First-principles data

| Crystal | Space group | System | Theory | Remark | Result |
|---|---|---|---|---|---|
| zinc-blende GaP | F-43m | C on Ga's site, charge -1, C relaxed off the site, no free-carrier scattering, 1e20 defects/cm³ | r²SCAN + T-matrix and Boltzmann transport | this method missed its lab check on dopants that give free carriers | phonon thermal conductivity at 300 K with the defect's mass mismatch but unchanged force constants 71.1 W m-1 K-1 |
| (101) surface of α-cristobalite SiO₂ with a single-silanol density of 4.9 nm⁻² | - | S atom (in a molecule with no bond to the surface; bonded to 3 O and C) of intact adsorbed MeSO3H, areal coverage of 0.61 per square nanometer | r²SCAN ΔSCF on r²SCAN+rVV10 geometries | its lab check passed, but had no case like this | S 2p3/2 binding energy (referenced to the vacuum level of the adsorbate-free surface, calibrated to one measured line) 174.35 eV |
| monoclinic HfO2 | P21/c | N on O's site next to Si on Hf's site, charge +2, spin 1/2, on the O site with 3 Hf at a mean 2.08 Å, about C1 symmetry, nucleus: Hf with 6 O at 2.04 to 2.24 Å and 1 N at 2.22 Å, 2.22 Å from the atom with the most spin | r²SCAN on HSE06 geometries | - | spin-up minus spin-down electron count in the atom's Voronoi cell -0.009 electrons |
| bare TiN(100) | - | reaction Mo(PhEt)2 → C16H19Mo* + H* (by C-H scission, on the surface's metal atoms; Mo(PhEt)2 = bis(ethylbenzene)molybdenum), 1.16 nm² cell | RPBE//r²SCAN+rVV10 | not checked against measurements; a structure isn't fully relaxed | ΔEr for forming the adsorbed products from the non-interacting reactants 2.41 eV |
| NH₃* → NH₂* + H* on Ru(0001) precovered with 5.9 NH/nm² | - | A = 1.02 nm² | harmonic transition-state theory on rev-vdW-DF2 | this method missed its lab check on clean surfaces' barriers; any barrier to entering the layer is left out | log10 of the reactive sticking probability at 300 °C, assuming no blocking by the layer -3.7 |
| InAl7N8 | Cm | interstitial P, an ordered alloy | DD-RSH-CAM | a lower state may be missing; the guest may have taken a host atom's site; this method missed its lab check | maximum stable charge state 5 e |
| a-InGaZnO₄ cooled at a rate of 270 × 10¹² K/s | - | O atom (neighbours Ga at 1.84 Å (which has 4 O), Ga at 1.86 Å (4 O), In at 2.18 Å (5 O)), pristine, quenched model 4, 1 eV broadening, energies calibrated against the measured ZnO peak | r²SCAN with a full core hole | such values missed their lab check; a learned potential made the glass | oxygen K-edge XAS onset (0.25 Mb cross-section threshold) 532.50 eV; O K-edge XAS centroid (528–548 eV) 538.50 eV; position of the 1st of 2 absorption peaks at the O K edge 533.9 eV; energy of the 2nd of 2 peaks in the O K-edge XANES 536.2 eV |
| gaseous SnEt2Cl2⁺ | - | doublet, cation of: dichlorodiethyltin | ωB97X-D3(BJ) | - | Sn Hirshfeld charge 0.64 e; least positive Hirshfeld charge on one ethyl ligand 0.17 e; most positive Hirshfeld charge on one ethyl ligand 0.37 e; Hirshfeld charge per Cl atom -0.09 e; Hirshfeld spin population on the Sn atom 0.15; lowest Hirshfeld spin population on one ethyl ligand 0.10 |
| Si(100)-(2×1), with one H on each dimer atom | - | band of the Si-Si stretch of Si bonded to C, two O and Si (mixed with the motion of the slab's own bonds; one mode per cell) at the reacting site after the step Si-H* + Si(nPr)(OMe)3 → Si-Si(nPr)(OMe)2* + MeOH, 1.2 nm² cell | GGA-PBEsol | the product may have lower forms | wave number (harmonic) 466 cm⁻¹ |
| Ag substituting for one Cu atom at a depth of 4.1 Å in Cu(111) | - | - | RPBE on rescaled rev-vdW-DF2 geometries | the same calculation in rev-vdW-DF2 missed its lab check on pure metals | substitution energy of Ag for Cu relative to bulk Ag and bulk Cu 0.45 eV |
| hexagonal Pd₂Si | P-62m | freestanding 0.9-nm-thick (0001)-oriented thin film, 5-atomic-layer slab, Pd/Si-terminated on both sides with an as-cut spacing of 1.75 Å to the next Pd/Si layer, transport along [1-100] at 300 K | PBEsol + non-self-consistent spin-orbit coupling on rescaled r²SCAN geometries | not checked against measurements | Sharvin conductance per unit width 3.77 G₀/nm; area-normalized ballistic conductance 0.329 ×10¹⁵ S/m²; per-area ballistic conductance ratio (G/A)/(G/A)_bulk 0.960; bulk-normalized conductivity (CRTA, same τ as bulk) 0.917 |
| vacuum-separated ZrO₂ (011) slab containing 8 cation planes and constructed from the non-centrosymmetric orthorhombic structure (space group Pca2_1) | - | polar c axis, coverage of 3 HF per 38 Å² on each face | r²SCAN+rVV10 | not checked against measurements | mean bond length in cation plane 7 from the P+ surface 2.138 Å; mean bond length in cation plane 8 from the P+ surface 2.097 Å |